Calculated properties

Zn<sub>15</sub>Ag<sub>2</sub>Na<sub>2</sub> (R-3m) | r2SCAN | bulk modulus 74 GPa